First-principles data

Within PET-MAD-S 1.6+D3(BJ) (machine-learned potential), ZrSPo in Pnma is found to have a G_Hill of 13.87 GPa, a VRH Young's modulus of 35.70 GPa and a ν_VRH of 0.286.
TiBi₂CaO₆ in R3 was studied in SevenNet-l3i5 (machine-learned potential), where its G_Hill equals 31.04 GPa, its VRH Young's modulus equals 82.27 GPa, its C11 equals 158.7 GPa, its C12 equals 103.6 GPa, its C13 equals 37.72 GPa and its C33 equals 90.96 GPa.
GaAlS₂Se in Cm was studied in PET-OMat-S (machine-learned potential), where its G_Hill equals 18.48 GPa, its VRH Young's modulus equals 44.98 GPa, its ν_VRH equals 0.217, its longitudinal wave velocity of the polycrystalline aggregate equals 3.897 km/s, its polycrystalline transverse sound velocity equals 2.342 km/s and its Debye temperature from elastic constants equals 268.7 K.
Ag₂S₃ in Fdd2 was studied in DFT (PBEsol), where its G_Hill equals 7.71 GPa, its VRH Young's modulus equals 20.97 GPa, its ν_VRH equals 0.360, its longitudinal wave velocity of the polycrystalline aggregate equals 2.754 km/s and its polycrystalline transverse sound velocity equals 1.288 km/s.
Within DFT (PBEsol), Ni₉Co₂Fe in P4/mmm is found to have a G_Hill of 112.9 GPa, a VRH Young's modulus of 291.8 GPa, a C11 of 325.6 GPa, a C12 of 188.4 GPa, a C13 of 188.0 GPa and a C33 of 324.6 GPa.
PtSnS₂Te₂ in Imm2 was studied in PET-OMAD-S (machine-learned potential), where its G_Hill equals 17.51 GPa, its VRH Young's modulus equals 44.65 GPa, its ν_VRH equals 0.275, its longitudinal wave velocity of the polycrystalline aggregate equals 2.863 km/s, its polycrystalline transverse sound velocity equals 1.595 km/s and its Debye temperature from elastic constants equals 179.7 K.
Within PET-OMAD-S (machine-learned potential), SnZnPbS₃ in P3m1 (remark: doubtful: the cell is unstable against strain in DFT) is found to have a G_Hill of 17.85 GPa, a VRH Young's modulus of 48.93 GPa, a C11 of 76.12 GPa, a C12 of 57.71 GPa, a C13 of 49.93 GPa and a C33 of 102.3 GPa.
Sn₂PbCaTe₄ in Imma (Imma order with 62% unlike pairs) was studied in PET-OMAD-S (machine-learned potential), where its G_Hill equals 21.69 GPa, its VRH Young's modulus equals 55.39 GPa, its max. Γ phonon freq. (computed cell) equals 168.3 cm⁻¹, its ΔE vs. P2/m order equals 1.127 meV atom⁻¹, its ν_VRH equals 0.277 and its longitudinal wave velocity of the polycrystalline aggregate equals 3.307 km/s.
Within PET-OMat-S (machine-learned potential), Cu₃FeHf₄ in Pmmm is found to have a G_Hill of 39.64 GPa, a VRH Young's modulus of 108.1 GPa, a ν_VRH of 0.364, a longitudinal wave velocity of the polycrystalline aggregate of 3.921 km/s, a polycrystalline transverse sound velocity of 1.813 km/s and a Debye temperature from elastic constants of 238.7 K.
AlPtLa in C2/m was studied in MACE-MPA-0 (machine-learned potential), where its G_Hill equals 26.52 GPa, its VRH Young's modulus equals 70.65 GPa, its ν_VRH equals 0.332, its longitudinal wave velocity of the polycrystalline aggregate equals 3.538 km/s, its polycrystalline transverse sound velocity equals 1.774 km/s and its Debye temperature from elastic constants equals 206.2 K.
Pd₃CoGe₂ in P3m1 was studied in PET-OMat-S (machine-learned potential), where its G_Hill equals 24.12 GPa, its VRH Young's modulus equals 68.36 GPa, its C11 equals 201.8 GPa, its C12 equals 175.1 GPa, its C13 equals 108.9 GPa and its C33 equals 134.3 GPa.
Within PET-OMat-S (machine-learned potential), Zr₄TiHfSi₄ in P4/m is found to have a G_Hill of 84.18 GPa, a VRH Young's modulus of 209.0 GPa, a C11 of 248.4 GPa, a C12 of 67.41 GPa, a C13 of 96.59 GPa and a C33 of 197.2 GPa.